Computed values

compound; space group; case; method; remark; result
Ti dissolved interstitially in a-SiCN:H with 39% H; -; charge +1, Fermi level at mid-gap, mean over cells' lowest sites; DD-PBE0 on r²SCAN geometries; "not checked against measurements; the glass is a bond-switching model"; incorporation energy relative to an isolated Ti atom -3.81 eV
AlEt3 adsorbed on Si(100)-(2×1), with one F on each dimer atom; -; coverage 0.85 per nm², intact; RPBE-D3//r²SCAN+rVV10; "not checked against measurements; counts from the monomer, though the vapour can be largely dimers; at best metastable, as a reacted form is lower in r2SCAN+rVV10"; E_ad (negative values indicate attraction to the surface) -0.44 eV
AlN(101̄0) with OH and H coadsorbed one per site on all first-layer Al and N atoms respectively; -; band of the antisymmetric Al-N stretch of NH bonded to three Al (one mode per cell) at the reacting site after the step O-H* + HfCl4 → O-HfCl3* + HCl, 0.9 nm² cell; HSE06-D3(BJ); the product may have lower forms; wave number (harmonic) 689 1/cm
Si-Si back-bond oxidation of corner Si(OH)-Si on an H-saturated Si10 cluster mimicking a (111) silicon face, by H₂O₂ and HF in water; -; 3 further explicit waters, etchant at 1 mol/L, its parts already together, multistep oxidation; PBE0-D3(BJ)/SMD//B3LYP-D4; this method missed its lab check; "ΔG of the reactant complex vs. separated reactants (25 °C) 14.2 kJ mol⁻¹; Gibbs energy change at 25 °C on going from the separated reactants to transition state 1 (Si-O formation accompanied by 3 H transfers) 94.5 kJ mol⁻¹; G(adduct intermediate) − G(separated reactants) at 25 °C 88.1 kJ mol⁻¹; relative Gibbs energy of TS2 at 25 °C (forming Si–O, breaking Si–Si and O–O, 3 H transfers, separated reactants = 0) 96.3 kJ mol⁻¹; Gibbs free energy change from the separated reactants to the product complex at 25 °C -466.7 kJ mol⁻¹"
RuAl; Pm-3m; S on Al's site near Al on Ru's site; PBEsol + defect scattering theory; not checked against measurements; dρ_0/dc (c → 0) 10.8 μΩ cm per at.%
c-indium sesquioxide; -; hydrogen–oxygen complex (Hᵢ–Oᵢ), net spin 0 μB at charge +1 and 1 μB at charge 0, in a metastable form at charge +1; HISS; "a lower electronic state was found; one charge is never the lowest (negative U); one vibration describes it poorly; such values missed their lab check"; "Huang–Rhys factor S for relaxation in charge state +1 from the geometry of charge state 0 69; effective mode energy in charge state +1, one-dimensional +1/0 configuration coordinate 47 meV; effective mode energy in charge state 0, one-dimensional +1/0 configuration coordinate 36 meV"
shorted capacitor of wurtzite Al0.67Sc0.33N (0001) on Al(111) and under Ru(0001); -; 8 cation planes thick, ordered alloy with zigzag chains of the rarer cation, fcc Al and hcp Ru strained to fit the film, abrupt single-domain model, polarized toward the top interface; TASK on r²SCAN+rVV10 geometries; "the same calculation in HSE06 missed its lab check; an electrode reconstructed"; "n-type SBH (polarization away from the interface) 1.43 eV; E_C − E_F at the interface that the polarisation points towards 2.24 eV; Schottky barrier for holes Φ_Bp (P away from the contact) 2.65 eV; p-type SBH (polarization into the interface) 1.85 eV"
Fe on Ga's site with added H near the interface of amorphous HfO2 on amorphous InGaZnO4; -; 2.9 Å into the amorphous InGaZnO4 from interface 1; r2SCAN; "one site in one model; not checked against measurements"; "binding energy of H relative to a free H atom (positive if bound), charge state +1 before and after binding 3.73 eV; binding energy of H relative to a free H atom (positive if bound), charge state 0 before and after binding 2.67 eV; binding energy with respect to atomic H (positive = exothermic binding) at E_F = E_V of amorphous InGaZnO₄ 4.29 eV; dissociation energy for release of a free H atom, E_F at midgap of a-InGaZnO₄ 3.73 eV; dissociation energy for release of a free H atom, E_F = E_CBM of a-InGaZnO₄ 3.27 eV"
α-cristobalite SiO₂(101) surface with 4.9 single silanol groups per nm²; -; "O atom (in C9H17N2O3Zr; bonded to O and C; accepting an H bond from O) of the adsorbed product of the step O-Zr(C5H5)(NMe2)2* + O3 → O-Zr(C5H5)(NMe2)(NMeCH2-OOOH)* (earlier: ZrCp(NMe2)3 binds at O-H and loses NMe2 as HNMe2), coverage 0.61 per nm²"; r²SCAN ΔSCF on r²SCAN+rVV10 geometries; "not checked against measurements; the product may have lower forms"; initial-state term of ΔE_B(O 1s) relative to O bonded to O in gaseous O₃ -0.62 eV
(111)-oriented germanium in which every top surface atom carries one H atom; -; etch step (*Ge)3GeH + Br(g) → (*Ge)3Ge• + HBr(g) (Br• taking H), 1.25 nm² cell; HSE06-D3(BJ)//r²SCAN+rVV10 with a ωB97M-V cluster correction; "not checked against measurements; without the halogen atom's spin-orbit coupling"; "overall reaction energy (isolated reactants to isolated products) -0.69 eV; ΔE (separated reactants → adsorbed products) -0.84 eV"
amorphous 3:1:1 indium-gallium-zinc oxide; -; "O atom (bonded to 3 In and 1 Ga; 3.94 Å from the defect) at interstitial H (charge -1; as H on metal; nearest metals In at 1.8 Å, In at 2.0 Å, Ga at 3.2 Å, Zn at 3.3 Å and Ga at 3.5 Å)"; r2SCAN; "such values missed their lab check; a learned potential made the glass; usually not the lowest form at this charge"; "electric quadrupole coupling constant C_Q of the O-17 nucleus -3.31 MHz; electric field gradient asymmetry parameter 0.85"
Pd₂Al₃; P3̄m1; suspended (112̄0)-oriented film, 0.42 nm in thickness,, 2 atomic layers, 300 K, current along [1-100]; RPBE on rescaled r²SCAN geometries; not checked against measurements; "G_ball/W 5.50 G₀/nm; ballistic electrical conductance divided by cross-section area 0.997 ×10¹⁵ S/m²; Sharvin conductance per unit area relative to the bulk value 1.78; σ/σ_bulk (same constant τ) 1.12"
β-Si₃N₄(0001) covered with NH₂ (6.0 nm⁻²) and NH (6.0 nm⁻²); -; band of the Si-N stretch of NH2 bonded to Si (3 modes per cell) at the reacting site before the step N-H* + HfCp(NMe2)3 → N-Hf(C5H5)(NMe2)2* + HNMe2, 1.5 nm² cell; r²SCAN+rVV10; such values missed their lab check in r2SCAN+rVV10; "intensity-weighted band center in the harmonic approximation 835 1/cm; harmonic wavenumber with deuterium substituted for hydrogen 794 1/cm"
reaction Ni(tmeda)Cl2* + Si* → Ni(tmeda)Cl* + SiCl* on Ni/Si-terminated NiSi(010) (axes b < a < c); -; tmeda: tetramethylethylenediamine; harmonic transition-state theory on optB88-vdW//rev-vdW-DF2; "the same calculation in rev-vdW-DF2 missed its lab check on barriers; only an estimate, as no saddle converged; further bonds break past the saddle"; log10 of the reverse rate coefficient in s⁻¹ per surface site at 300 °C, for unit coverages of the reacting species 4.7
amorphous indium zinc oxide with an atomic In:Zn ratio of 1:2; -; "O atom (bonded to 4 Zn; 3.22 Å from the defect) at interstitial H (charge -1; as H on metal; nearest metals Zn at 1.7 Å, Zn at 1.7 Å, Zn at 2.6 Å, Zn at 2.7 Å and Zn at 2.9 Å)"; r2SCAN; "such values missed their lab check; a learned potential made the glass; usually not the lowest form at this charge; includes a lasting rearrangement of the glass"; "electric quadrupole coupling constant C_Q of the O-17 nucleus -1.87 MHz; electric field gradient asymmetry parameter 0.59"
the gas-phase oxidative addition Ru(acac)2(CO) + HI → RuH(acac)2I(CO); -; acac: acetylacetonate; ωB97X-D3(BJ); a species has a lower, rearranged form; "entropy of reaction at 298 K and 1 bar -148.4 J/(mol K); vibrational zero-point term in Δ_rH 10.5 kJ mol⁻¹"